Simulation summary

r2SCAN run on calcium metaborate (CaB2O4) (Cccm) finished: static dielectric constant ε_0 = 7.7
PBEsol run on Mg2K3F7 (I4/mmm) finished: static dielectric constant ε_0 = 6.9